Simulation summary

## O on S's site beside a vacancy of S across the layer in free-standing monolayer 2H-MoS2
DFT-HSE06 results
remark: not checked against measurements
ΔH_f of the neutral defect from O2 gas and α-S: 1.82 eV

## Cl/Al(110) with 1.1 Cl atoms nm⁻² adsorbed on the originally clean surface, surface area of 0.90 nm² per cell
r2SCAN+rVV10 results
remark: this method missed its lab check on level shifts
work function Φ: 4.69 eV
Φ(modified) − Φ(unmodified): 0.51 eV

## non-crystalline In2O3, O atom (bonded to 4 In at 2.14 to 2.23 Å) (the lower in coupling of 2 such), quenched structure 3, no defects
r2SCAN with semicore states results
remark: such values missed their lab check; a learned potential made the glass
oxygen-17 quadrupolar coupling C_Q: -1.77 MHz

## La3Os (space group Pnma), r2SCAN structure, axes c < a < b
LAK results
⟨v_F⟩: 1.94 ×10⁵ m/s

## the Al vacancy on Al/Li-terminated L12 Al3Li(111), top atoms shifted to the lowest form found in the cut's own cell
DFT-PBEsol results
remark: the same calculation in r2SCAN missed its lab check on pure metals' adatoms; its lowest form is Al vacancy plus Li on Al's site plus Al on Li's site; a lower form of the defect may exist; this form of the face wouldn't be stable in equilibrium
barrier height for migration along the [10-1] direction: 0.59 eV
Q_∥ (E_f + E_m) for diffusion parallel to [10-1], stoichiometric crystal at 300 °C: 0.93 eV
migration barrier along [10-1] relative to the lowest metastable state on the path: 0.57 eV
diffusion barrier E_m perpendicular to [10-1]: 0.64 eV
total activation energy of diffusion (E_form + E_mig), direction perpendicular to [10-1], stoichiometric crystal at 300 °C: 0.98 eV
migration barrier across [10-1] relative to the lowest metastable state on the path: 0.62 eV

## a-HfO2 with an OH site density of 6.7 sites/nm², reaction MoO2Cl2 → MoO2Cl* + Cl* at a full inhibitor layer of trimethoxy(propyl)silane (bound by Si(nPr)(OMe)3 + H* → SiC5H13O2* + CH4O; 2.5 per nm²), less one molecule per cell,, A = 1.19 nm² per cell
HSE06-D3(BJ)//r2SCAN+rVV10 results
remark: not checked against measurements; one patch of a glass that a learned potential made
ΔE_rxn (separated reactants → adsorbed products): -1.64 eV

## dmbd adsorbed on Ru(10-11), dmbd: 2,3-dimethylbutadiene
rev-vdW-DF2 results
ΔZPE_ads: -0.05 eV
Bader charge on the adsorbate (net): -0.43 e
work-function difference between the surface with and without the adsorbate, one adsorbate per 0.93 nm²: -0.98 eV
wavenumber of the stiffest harmonic adsorbate mode: 3044 cm^-1

## dinickel silicide(010) surface (space group Pnma), axes: 5.0 × 3.7 × 7.0 Å
optB88-vdW//rev-vdW-DF2 results
remark: not checked against measurements
WF: 5.15 eV
lab value: Ni2Si (Pnma): work function = 4.94 eV

## interstitial O2 molecule in a-InGaZnO of composition In:Ga:Zn = 4:2:3, at a site beside a void where it rests at charge 0 as a triplet O2 molecule, with O bonded to Zn at 2.35 Å, and O bonded to Zn at 2.41 Å
DFT-HSE06 results
remark: a learned potential made the glass; not checked against measurements, and a related check on crystals missed; one site in one model
E_c − ε(0/-2): 0.11 eV
E_c − ε(0/-1): 0.46 eV
E_c − ε(-1/-2): -0.24 eV

## the reaction SiH3SiH* → SiH3* + SiH* on Si-terminated NbSi2(10-12)
rev-vdW-DF2 results
Si–Si separation in the transition state of the bond undergoing scission: 3.33 Å
magnitude of the TS imaginary frequency with the slab atoms held fixed: 142 cm^-1
net Bader charge of the adsorbate at the transition state: -0.54 e
ZPVE correction to the forward barrier height: -0.01 eV

## single Zn impurity atom in densified SiO2 glass, Fermi level in the centre of the gap
HSE06 on r2SCAN geometries results
remark: not checked against measurements; the glass is a bond-switching model; no lower charge was tried
preferred charge state: 0.00 e

## clean Mo(110) surface, reaction SiH2(NEt2)2 → SiH(NEt2)2* + H* (SiH2(NEt2)2 = bis(diethylamino)silane) at a full inhibitor layer of (dimethylamino)trimethylsilane (bound by SiMe3(NMe2) → SiC5H14N* + ½ H2; 2.0 per nm²), less one molecule per cell,, A = 1.54 nm² per cell
r2SCAN+rVV10 results
remark: not checked against measurements
E_TS relative to the separated reactants: -3.31 eV
reaction barrier from the adsorbed state: 0.11 eV
ΔE_rxn (separated reactants → adsorbed products): -3.68 eV

## KCu4S3 (space group P4/mmm), at the r2SCAN equilibrium geometry
DFT-HSE06 results
(ρ₀λ)_a, constant mean free path: 22.2 ×10⁻¹⁶ Ω m²
resistivity–mean free path product for transport along c, constant-λ approximation: 110 ×10⁻¹⁶ Ω m²
constant-mean-free-path ρλ (harmonic mean over the three principal axes): 30.2 ×10⁻¹⁶ Ω m²

## unimolecular gas-phase decomposition of Ge(SH)3 to Ge(SH)2 + SH
ωB97M-V//ωB97X-D3(BJ) results
remark: not checked against measurements
BDE at 0 K: 1.29 eV

## amorphous In-Zn mixed oxide with a molar In-to-Zn ratio of 1:1, In atom (bonded to 5 O; 3.76 Å from the defect) at an O vacancy holding two H (charge +2; as one H on metal and a hydroxyl; the missing O was bonded to 4 In; nearest metals In at 2.0 Å, In at 2.1 Å, In at 2.4 Å, In at 2.6 Å and In at 3.5 Å)
HSE06 on r2SCAN geometries results
remark: such values missed their lab check, which had only other elements; a learned potential made the glass
QCC C_Q for In-115: 192 MHz

## bare Ru(0001) versus amorphous SiO2 with 4.1 OH per nm², initial uptake of bis(diethylamino)silane after the inhibitor aniline (100 Pa; a full layer wherever it stays), precursor at 10 Pa
transition-state theory on rev-vdW-DF2//r2SCAN+rVV10 (no better than guessing on published processes) results
remark: this method missed its lab check on sticking probabilities; first steps on ideal surfaces, not a film's selectivity; one patch of a glass that a learned potential made; the reference surface relaxed to a lower form; the slab has a lower form; this approach missed its lab check on selectivity; uptake on Ru(0001) may be too high
decadic logarithm of the uptake rate ratio r(Ru(0001))/r(SiO2) at 150 °C: 0.4
decadic logarithm of the uptake rate ratio r(Ru(0001))/r(SiO2) at 250 °C: 1.7
decadic logarithm of the uptake rate ratio r(Ru(0001))/r(SiO2) at 350 °C: 2.7